Calculations on ordered Mg0.75Hg0.25O in C2/m with DFT-r2SCAN yield a calculated bandgap energy of 1.5 eV.

Calculations on Fr2AgBiBr2Cl4 in I4/mmm with DFT-HSE06 yield a calculated bandgap energy of 2.5 eV.

Calculations on Ba2BO3Br in P-3m1 with TM yield a calculated bandgap energy of 3.3 eV.

With GW (G₀W₀@r2SCAN), we obtain for KAsF4 in C2 (-0.75% biaxial strain in the (001) plane) a calculated bandgap energy of 8.4 eV.

Calculations on Ti2Sn in P6_3/mmc (at 8 GPa) with r2SCAN+SOC yield a calculated bandgap energy of 0.0 eV.

With DFT-PBEsol, we obtain for Ba3Y2S6 in I4/mmm a calculated bandgap energy of 1.6 eV.

With DFT-r2SCAN, we obtain for RaAu2Br6 in Immm (keeping the RaAu2Cl6 lattice) a calculated bandgap energy of 0.0 eV.

Calculations on ZrNH in F-43m with DFT-HSE06 yield a calculated bandgap energy of 2.7 eV.

Calculations on ZnHfF6 in Fm-3m with DFT-HSE06 yield a calculated bandgap energy of 8.6 eV.

Calculations on CdBeSSe in Pmn2_1 with DFT (LDA) yield a calculated bandgap energy of 1.7 eV.

With mTASK, we obtain for TeP2O6F2 in P-3 (+0.5% (0001) biaxial strain) a calculated bandgap energy of 5.2 eV.

Calculations on HfZrCrMo3 in R3m with HISS yield a calculated bandgap energy of 0.0 eV.

With HSEsol, we obtain for TaRuCoPt in P2/m a calculated bandgap energy of 0.0 eV.

With DFT (LDA), we obtain for SrLa2 in I4/mmm a calculated bandgap energy of 0.0 eV.

With DFT-HSE06, we obtain for PdAuIn2 in P4/mmm (at 5 GPa) a calculated bandgap energy of 0.0 eV.

Calculations on rock-salt SrO in Fm-3m (at 16 GPa) with GW (G₀W₀@LDA) yield a calculated bandgap energy of 5.2 eV. When SrO (NaCl type, Fm-3m) at ambient pressure is measured, the band gap is 6.0 eV (approximate).

With LC-ωPBE, we obtain for Ag3HfF7 in Cm a calculated bandgap energy of 9.7 eV.

With LAK, we obtain for ZnCdSn2P2As2 in C2 a calculated bandgap energy of 0.9 eV.

With HISS+SOC, we obtain for Zn2Hg4Se3S3 in P1 a calculated bandgap energy of 1.3 eV.

With HSE12s, we obtain for BaSrLaCa3 in I4/mmm a calculated bandgap energy of 0.0 eV.

Calculations on Ca2PF in Pmmn with evGW0@r2SCAN yield a calculated bandgap energy of 2.6 eV.

Calculations on Ba2LaTaO6 in P2_1/c with optB86b-vdW yield a calculated bandgap energy of 3.6 eV.

With DFT-HSE06, we obtain for Ga2Al5As2Sb5 in R3m (uniaxial [0001] strain of +2.4%, laterally clamped) a calculated bandgap energy of 0.9 eV.

Calculations on V2Te in P4/nmm with LDA (VWN) yield a calculated bandgap energy of 0.0 eV.